DFT results

- WRh3 (space group P63/mmc), (10-10) surface plane, 9.4 Å thick film: r2SCAN electron work function 4.84 eV
- NiBiTe (space group P3m1), (11-20) surface plane, 16.0 Å thick film: LDA electron work function 4.81 eV
- Sc2Zr2N3 (space group C2/m), (001) surface plane, 5.4 Å thick film: r2SCAN electron work function 3.42 eV
- YbPb3, (111) film, about 8 Å thick: PBEsol electron work function 3.73 eV